Simulation summary

Q: What does DFT-PBEsol give for BeF2 (space group Fm-3m)?
A: The energy relative to the P3121 structure is 834.2 meV/atom.

Task: estimate the DFT-r2SCAN result for NbAl2Ir (space group P4/mmm, no. 123).
Answer: energy of formation -0.58 eV per atom